DFT results

orthorhombic yttrium hafnium nitride YHf₃N₃ [Pnnm] / r2SCAN / computed electronic band gap: 0.00 eV
rhombohedral Ba₂V₃(PF₆)F₁₈ [R3m] / HSE06 / computed electronic band gap: 4.81 eV
Mn3In2Ga2Al2Te12 [Pmm2] / HSE06 / computed electronic band gap: 1.12 eV
HgCdTeSe [R3m] / HSE06 / computed electronic band gap: 0.40 eV
tetragonal Li₃Ga₃Ge₂Si [P4̄m2] / r2SCAN / computed electronic band gap: 0.17 eV
cubic intermetallic La₄CuIn₁₂ [Im3̄m] / r2SCAN / computed electronic band gap: 0.00 eV
monoclinic SnGeO [P2₁/m] / r2SCAN+rVV10 / computed electronic band gap: 0.00 eV
orthorhombic MgSiO₃ (magnesium metasilicate) [Pnma] / r2SCAN / computed electronic band gap: 5.86 eV [experiment: MgSiO3 (enstatite, Pbca): band gap = 8.8 eV (300 K, normal-incidence specular reflectance)]
Ba3IrO6 [P21/c] / HSE06 / computed electronic band gap: 1.97 eV
triclinic ReSi₁₈N₃₀H₁₁ [P1], start: r²SCAN / GW (G₀W₀@r2SCAN) / computed electronic band gap: 2.45 eV
Zn2MoSiN4 [Cm] / r2SCAN / computed electronic band gap: 0.55 eV
monoclinic BaBe₆Si₂P₂ [C2/m] / r2SCAN / computed electronic band gap: 0.00 eV
monoclinic SiS₂ (silicon(IV) sulfide) [P2₁/c] / HSE06 / computed electronic band gap: 4.08 eV
tetragonal intermetallic Ti₂MnZnAl₄ [P4/mmm] / PBEsol / computed electronic band gap: 0.00 eV
hexagonal HoCCl₆ [P6₃/m] / r2SCAN+rVV10 (remark: 4f levels left out) / computed electronic band gap: 1.10 eV
orthorhombic titanium zinc silicide Ti₂Zn₃Si [Fmmm] / r2SCAN / computed electronic band gap: 0.00 eV
rhombohedral Th₂ScP₂ON [R3m] / HSE06 / computed electronic band gap: 1.12 eV
trigonal manganese scandium aluminum selenide MnScAlSe₄ [P3m1] / HSE06 / computed electronic band gap: 0.00 eV
orthorhombic zinc titanium oxide Zn₃TiO₅ [Pmn2₁] / r2SCAN / computed electronic band gap: 1.79 eV
orthorhombic AgAlO₂ (silver aluminium oxide) [Fmmm] / an optimally tuned hybrid with spin-orbit coupling / computed electronic band gap: 2.77 eV [experiment: AgAlO2 (β, cristobalite type): band gap = 2.95 eV]
monoclinic MgPNS₂ [P2₁/c] / r2SCAN+rVV10 / computed electronic band gap: 3.43 eV
tetragonal ZrSeF₂ [I4̄m2] / r2SCAN+rVV10 / computed electronic band gap: 1.98 eV
triclinic CsRuO₄(O₂)Cl [P1̄] / r2SCAN / computed electronic band gap: 0.62 eV
Rb3Li2I5 [Pnma] / HSE06 / computed electronic band gap: 4.45 eV